Compound; Space group; System; Theory; Remark; Result
TeZn; F-43m, #216; vacancy Frank partial, b = 1/3⟨111⟩, line direction ⟨110⟩, stacking fault on (111), lowest-energy core structure found, dislocation dipole array with core separation 20 Å; HSE06 on r2SCAN geometries; this method missed its lab check; "highest filled level above the bulk valence band (over both cores, with a bulk gap of 2.24 eV) 0.86 eV; lowest empty level above the bulk valence band (over both cores, with a bulk gap of 2.24 eV) 1.66 eV"
CdTe; F-43m; 30° Shockley partial, Burgers vector 1/6⟨112⟩, line along ⟨110⟩, glide plane (111), core structure: shuffle set, without the glide set's core column, dipole array with cores 21 Å apart; r²SCAN; "the same calculation in HSE06 missed its lab check; the cell has little or no gap, so it may not be converged; bands overlap or are partly filled"; "highest filled level above the bulk valence band (over both cores, with a bulk gap of 1.17 eV) 0.86 eV; lowest empty level above the bulk valence band (over both cores, with a bulk gap of 1.17 eV) 0.86 eV"
InN; P6_3mc, #186; basal Shockley partial with an angle of 90° between its Burgers vector and line direction, dislocation with 1/3⟨1-100⟩ Burgers vector on the (0001) slip plane, line parallel to ⟨11-20⟩, core configuration of lowest energy found, periodic dipoles with 12 Å between cores; HSE06 on r2SCAN geometries; "this method missed its lab check; the cell has little or no gap, so it may not be converged; an electronic state is unsure"; "highest filled level above the bulk valence band (over both cores, with a bulk gap of 0.68 eV) 1.45 eV; lowest empty level above the bulk valence band (over both cores, with a bulk gap of 0.68 eV) 1.68 eV"
AlN; P63mc; perfect basal screw dislocation, Burgers vector 1/3⟨11-20⟩, line along ⟨11-20⟩, core structure: shuffle set, in the middle of a six-membered ring, dipole array with cores 15 Å apart; HSE06 on r2SCAN geometries; this method missed its lab check; "highest filled level above the bulk valence band (with a bulk gap of 5.59 eV) 0.27 eV; lowest empty level above the bulk valence band (with a bulk gap of 5.59 eV) 5.28 eV"
AlAs; F-43m, #216; 90° partial dislocation of Shockley type, Burgers vector 1/6⟨112⟩, line along ⟨110⟩, glide plane (111), core structure: glide set, with the double-period reconstruction, dipole array with cores 20 Å apart; dielectric-dependent r2SCAN hybrid on r2SCAN geometries; the same calculation in HSE06 missed its lab check; "highest filled level above the bulk valence band (over both cores, with a bulk gap of 2.35 eV) 0.82 eV; lowest empty level above the bulk valence band (over both cores, with a bulk gap of 2.35 eV) 1.85 eV"